{"compound": "Ti2ZrCN2", "space_group": "#156", "system": "+2% strain along the [1-100] axis, no transverse cell relaxation", "method": "DFT (r2SCAN)", "electronic DOS in a window of about ±0.2 eV centered on the Fermi energy [states/eV per atom]": 0.379, "strain energy [meV/atom]": 6.223, "uniaxial stress σ (positive in tension) [GPa]": 9.450}